Computed values

1. Ni<sub>3</sub>Si (Pm-3m): r²SCAN cell length a 3.464 Å [experimental value: a = 3.507 Å (Cu3Au type)]
2. B11 TiAu: BEEF-vdW cell length a 3.351 Å, unit-cell edge length c 6.203 Å [experimental value: a = 3.33 Å (TiCu type (B11), room-temperature phase)]
3. Sr2Bi2O5 (Pnma), on the r2SCAN structure: CAM-B3LYP computed E<sub>gap</sub> 5.99 eV
4. Ti<sub>3</sub>AlC<sub>2</sub> MAX phase: PBE+D3 average volume per atom 12.3 A^3/atom